Calculated properties

With GGA-PBE, we obtain for AuK5Sb2 (R-3m, #166) (remark: doubtful) a m_h* (harmonic average over directions) of 0.876 mₑ.

Calculations on the (11-20) surface of CoNiCu2Al6 (P3m1) (4.0 Å film) with r²SCAN yield a calculated E_gap of 0.00 eV.

Calculations on a Se dopant on a Te site (Se_Te) (3-fold site) in sylvanite AgAuTe4 (1 out of 16) with GGA-PBEsol (remark: doubtful: the reference from which the result counts may be unsound) yield a unit-cell edge length a of 8.799 Å, a b of 4.365 Å, a cell length c of 10.05 Å and a ΔV/V (per-atom volumes) of 0.551 %.

Calculations on neutral Cu in an interstitial position (Cu_i) in ordered In0.75Ga0.25P (P-4m2, #115) (biaxial ε_∥ = +1.6%, (001) plane in the ordered lattice's basis, cell size 32 atoms, μ_i at pure-element values) with MACE-MPA-0 (machine-learned potential) yield a defect formation enthalpy ΔH_f of 1.26 eV.

Calculations on a Ge2LaPd2(100) slab (I4/mmm, #139) (slab thickness = 6.6 Å) with GGA-PBE yield an average DOS within approximately ±0.2 eV of the Fermi level of 0.890 states/eV per atom.

With GGA-PBE, we obtain for the (11-20) surface of TaSiC2 (R3m) (9.6 Å film) a surface energy σ of 1.79 J/m^2.

Calculations on NiCuAl3 (P3m1) with MACE-MPA-0 (machine-learned potential) yield an arithmetic mean of the Voigt and Reuss shear moduli of 77.49 GPa, an aggregate Young's modulus Y (VRH) of 194.0 GPa, a C11 of 225.3 GPa, a C12 of 82.71 GPa, a C13 of 67.87 GPa and a C33 of 288.3 GPa.

With r²SCAN, we obtain for AlGaO3 (Cm, #8) a formation energy from the elements of -2.68 eV per atom.

With MACE-MPA-0 (machine-learned potential), we obtain for C5HfNNb3Ti2 (Cm, #8) a bulk elastic modulus of 289 GPa.

With HSE06@PBE, we obtain for a neutral N-on-P antisite (N_P) (site 2 of 3) in AlB5N3P3 (Cm, #8) (36-atom simulation cell) a calculated largest energy gap near the Fermi level of 1.797 eV and a calculated gap between the highest occupied and lowest unoccupied levels of 1.797 eV.

Calculations on an In dopant on a Zn site (In_Zn) in ordered Mg0.6Zn0.4O (Immm, #71) (1 out of 10) with GGA-PBE yield a substitutional energy of 1.78 eV.

Calculations on an atomically thin sheet of ordered In0.5Ga0.5Se (R3m, #160) (1L) with PET-MAD-S 1.6+D3(BJ) (machine-learned potential) yield a cleavage energy E_cl of 0.30 J/m^2.

Calculations on monoclinic P2W with GGA-PBE yield an average DOS within approximately ±0.2 eV of the Fermi level of 0.274 states/eV per atom.

Calculations on CHf3N2 (P-3m1, #164) with LDA yield an average DOS within approximately ±0.4 eV of the Fermi level of 0.262 states/eV per atom.

Calculations on ordered In0.125Ga0.875Se (P3m1, #156) with HSE06@PBE yield a calculated largest energy gap near the Fermi level of 1.335 eV and a calculated gap between the highest occupied and lowest unoccupied levels of 1.335 eV.

Calculations on an atomically thin sheet of GeSb2Se2Te2 (Cm, #8) (1L) with HSE (remark: doubtful) yield an ionization energy of 6.19 eV.

With HSE06@PBE, we obtain for an atomically thin sheet of 2H-S2Sn (2 layers thick) a calculated E_gap of 2.29 eV. Measurements on S2Sn (P-3m1) find a band gap of 2.27 eV (monolayer).

Calculations on a neutral Be vacancy (site 5 of 5) in Be5ZnO6 (Cm) (36-atom cell, from the pure elements) with LDA yield a defect formation enthalpy ΔH_f of 8.72 eV.

Calculations on a Cd dopant on a Cu site (Cd_Cu) in delafossite CuInO2 (1 out of 7) with GGA-PBE yield a substitutional energy of 0.06 eV.

With GGA-PBE, we obtain for a monoclinic Ge2In2O7(110) slab (slab thickness = 10.5 Å) an EA of 5.61 eV.

With GGA-PBEsol, we obtain for zinc-blende AlP (F-43m, #216) an electron effective mass of 0.31 mₑ.

Calculations on Al3Hf3Nb2 (P63/mcm, #193) with GGA-PBE yield an average DOS within approximately ±0.4 eV of the Fermi level of 0.704 states/eV per atom.

With r²SCAN, we obtain for neutral Ne in an interstitial position (Ne_i) in GeO3Pb (C2/m, #12) (30-atom supercell, referenced to the pure elements) (remark: doubtful: it includes the strain energy of another functional's geometry) a defect formation enthalpy ΔH_f of 1.44 eV.

With PBE+D3(BJ), we obtain for a sheet of BiSbSe3 (R3m) (1 layer) a calculated E_gap of 0.71 eV.